{"compound": "BeZn2Se2Te", "space_group": "P3m1", "system": "(11-20) surface, 9.9 Å film", "method": "HSE06", "nearest-neighbor distance averaged over all atoms [Å]": 2.341, "height difference between the highest and lowest nuclei in the film [Å]": 8.352, "minimum nearest-neighbour distance [Å]": 2.135}